Formula & Symmetry & Case & Method & E$_{vac}$ − E$_{F}$ [eV] \\
\hline
LiCuGe & P4/nmm & (001) surface & r2SCAN & 3.27 \\
(10$\bar{1}$2) TiP-type HfAs surface & - & - & r²SCAN+rVV10 & 3.62 \\
tau-MnAl & P4/mmm & (201) surface & r2SCAN & 4.28 \\
(110) Ba$_{3}$LaH$_{8}$ surface & Pm$\bar{3}$m & - & r2SCAN & 2.03 \\
(112) Fe$_{2}$Pt surface & I4$_{1}$/amd & - & r2SCAN & 4.37 \\
(116) MnPd$_{5}$Zn$_{2}$ surface & I4/mmm & - & r2SCAN & 4.52 \\
(411) VRh$_{8}$ surface & I4/mmm & - & r2SCAN & 4.75 \\
Sc2Ni6B & Fm-3m & (211) surface & r2SCAN & 4.25 \\
(110) Ni$_{2}$GaAs surface & P2$_{1}$/c & no spin & r2SCAN & 4.84 \\
($\bar{1}$13) Fe$_{2}$Co$_{13}$ surface & P$\bar{1}$ & - & r2SCAN & 5.05 \\
(111) YNiBC surface & P4/nmm & no spin & PBEsol & 3.97 \\
(131) Ti$_{5}$TaC$_{6}$ surface & C2/m & - & r2SCAN & 4.17 \\
(211) ordered Ta$_{0.5}$Nb$_{0.5}$Tc surface & Fm$\bar{3}$m & - & r2SCAN & 3.85 \\
(110) ScHf$_{4}$TaGe$_{4}$ surface & P4/m & - & r2SCAN & 4.18 \\
(001) Ca$_{3}$Pd$_{6}$Bi$_{5}$ surface & Immm & - & r2SCAN & 3.69 \\
Ca2As & I4/mmm & (101) surface & r2SCAN & 2.40 \\
(102) Fe$_{2}$Co surface & I4/mmm & - & r2SCAN & 4.46 \\
Nb4AlC2 & P63/mmc & (10-10) surface & PBEsol & 4.27 \\
(021) Y$_{3}$Ag surface & Pnma & - & r2SCAN & 3.31 \\
(210) C15 HfCo$_{2}$ surface & - & - & r2SCAN & 4.00 \\
MgTaN2 & I41/amd & (100) surface & r2SCAN & 2.22 \\
Ti3NiO & Cmcm & (130) surface, no spin & r2SCAN & 3.83 \\
BaRh5As3 & Cmcm & (001) surface & r2SCAN & 2.81 \\
(110) Fe$_{2}$MnSi surface & Fm$\bar{3}$m & - & r2SCAN & 4.71 \\